DFT results

Task: estimate the HSE06 ΔSCF on r2SCAN geometries result for a Zn atom (neighbours O at 1.97, 2.04, 2.06 and 2.37 Å; H at 1.78 Å; nearest metal Zn at 2.98 Å; 1.78 Å from the defect) at an O vacancy holding two H (charge +2; as one H on metal and a hydroxyl; the missing O was bonded to 2 In and 2 Zn; nearest metals In at 1.9 Å, Zn at 2.1 Å, Zn at 2.2 Å, Ga at 3.1 Å and In at 3.2 Å) in amorphous oxide with a metal composition of In:Ga:Zn = 1:1:4 (remark: not checked against measurements; a learned potential made the glass; without the cell's charged background, about 0.2 eV higher per unit of positive charge).
Answer: Zn 2p core-level shift (CLS) from the mean Zn binding energy in the pristine film 0.58 eV

Q: What does PBEsol ΔSCF on r2SCAN+rVV10 geometries give for a C atom (in C3H9O2Si; bonded to 3 H and Si) of the adsorbed product of the step O-H* + SiMe(OMe)3 → O-SiMe(OMe)2* + MeOH on SiO2(101) (α-cristobalite, single SiOH: 4.9 nm⁻²) (coverage 0.61 × 10¹⁴ cm⁻²) (remark: not checked against measurements; the product may have lower forms)?
A: The core-level C 1s binding-energy shift (relative to C bonded to 3 H and Si in gaseous SiMe(OMe)3) is 0.46 eV.